{"compound": "antifluorite potassium sulfide", "system": "+3% uniaxial strain along [111], other dimensions held", "method": "DFT (PBEsol)", "E_strained − E_unstrained [meV atom⁻¹]": 2.649, "tension-positive uniaxial stress [GPa]": 0.883}
{"compound": "CaO2 (calcium peroxide)", "space_group": "Pna21", "system": "-2% biaxial strain in the (001) plane", "method": "DFT (PBEsol)", "wavenumber of the lowest-lying optical phonon at the Brillouin zone centre (negative if imaginary) [cm^-1]": 131.9, "⟨ε_∞⟩": 3.548, "directionally averaged long-wavelength refractive index": 1.884, "measured": "unstrained CaO2 (tetragonal, I4/mmm): refractive index 1.895 (at 589 nm)"}
{"compound": "rubidium lanthanum tin bromide RbLaSnBr6", "space_group": "P312", "method": "r2SCAN meta-GGA", "average volume per atom [Å³/atom]": 41.8}
{"compound": "ordered Ga0.5Al0.5P", "space_group": "P3m1", "system": "+1% uniaxial strain along [11-20]", "method": "r2SCAN meta-GGA", "unit-cell parameter a [Å]": 3.852, "lattice parameter c [Å]": 6.335, "density [g/cm^3]": 3.215, "average nearest-neighbor distance ⟨d_NN⟩ [Å]": 2.363, "d_min(Ga–first shell) [Å]": 2.365, "distance from gallium to the furthest atom in its first coordination sphere [Å]": 2.373}